DFT results

r2SCAN run on orthorhombic Fe₇Co (No. 47) finished: volume = 12 Å³/atom
PBEsol run on trigonal In₄Al₂NAs₅ (No. 156), at p = 1.5 GPa finished: volume = 24 Å³/atom
r2SCAN+D3(BJ)-ATM run on Ga4Se3S (Pm) finished: volume = 24 Å³/atom
AM05 run on orthorhombic Ba₂SrCaP₂O (No. 63) finished: volume = 27 Å³/atom
PET-OMat-S (machine-learned potential) run on rhombohedral NaIn₂TiCl₆ (No. 148) finished: volume = 28 Å³/atom
PBEsol run on tetragonal LiAg₂TaSe₄ (No. 82) finished: volume = 25 Å³/atom
r2SCAN run on trigonal MgCdZn₄Te₆ (No. 156) finished: volume = 31 Å³/atom
r2SCAN run on trigonal Ni₂Cu₄Al₉ (No. 164), at p = 5 GPa finished: volume = 14 Å³/atom
PBEsol run on rhombohedral CdRhCl₆ (No. 148) finished: volume = 22 Å³/atom
PBEsol run on rhombohedral H₄MnP₃NS₆ (No. 146) finished: volume = 16 Å³/atom
PET-MAD-S 1.6 (machine-learned potential) run on triclinic WTi₂ (No. 2) finished: volume = 17 Å³/atom
PBEsol run on monoclinic YScN₂ (No. 12), under uniaxial strain of -3% in the [010] direction finished: volume = 13 Å³/atom
r2SCAN run on rhombohedral Ga₇As₆Sb (No. 160), ε_biax = +2% in the (0001) plane finished: volume = 24 Å³/atom
r2SCAN run on hexagonal ordered Si₀.₅Sn₀.₅ (No. 186) finished: volume = 27 Å³/atom
r2SCAN run on orthorhombic NiPd₄In (No. 65) finished: volume = 15 Å³/atom
rVV10 run on orthorhombic C₂H₆IBi (No. 61) finished: volume = 15 Å³/atom